DFT results

Ti<sub>2</sub>NbSe<sub>6</sub> [C2/m]
functional: r²SCAN+rVV10
elastic constant C<sub>11</sub>: 42.8 GPa
elastic constant C<sub>12</sub>: 18.7 GPa
elastic constant C<sub>13</sub>: 40.0 GPa
elastic constant C<sub>22</sub>: 124 GPa
elastic constant C<sub>23</sub>: 19.7 GPa
elastic constant C<sub>33</sub>: 62.2 GPa

C<sub>6</sub>H<sub>8</sub>CuIN<sub>2</sub> [P2<sub>1</sub>/c]
functional: r²SCAN+rVV10
elastic constant C<sub>46</sub>: 1.9 GPa

LaRhGa<sub>5</sub> [P4/mmm]
functional: r2SCAN meta-GGA
elastic constant C<sub>11</sub>: 169 GPa
elastic constant C<sub>12</sub>: 34.5 GPa
elastic constant C<sub>13</sub>: 51.5 GPa
elastic constant C<sub>33</sub>: 161 GPa
elastic constant C<sub>44</sub>: 51.5 GPa
elastic constant C<sub>66</sub>: 43.5 GPa

Y<sub>2</sub>Pt<sub>2</sub>Al [C2/c]
functional: r2SCAN meta-GGA
elastic constant C<sub>44</sub>: 34.6 GPa
elastic constant C<sub>55</sub>: 42.6 GPa
elastic constant C<sub>66</sub>: 58.1 GPa
elastic constant C<sub>15</sub>: -10.7 GPa
elastic constant C<sub>25</sub>: 8.9 GPa
elastic constant C<sub>35</sub>: -9.2 GPa